Calculations on triclinic CrTi2V2O8 in P1 with r2SCAN+U yield a K_0 of 212 GPa.